compound, space group, system, method, remark, result
hexagonal titanium silicocarbide (Ti3SiC2), #194, Cu_i, r²SCAN, not checked against measurements, Cu defect formation energy (reference: elemental bulk Cu) 0.68 eV
non-crystalline ZrO2, -, "one Kr atom, min.-energy site, 1 cell, d(center–nearest atom) = 2.2 Å in pristine glass, min. contact d(Kr···O) = 2.64 Å", r²SCAN on r²SCAN+rVV10 geometries, not checked against measurements; a learned potential made the glass, incorporation energy relative to the isolated gas species (negative if bound) 2.18 eV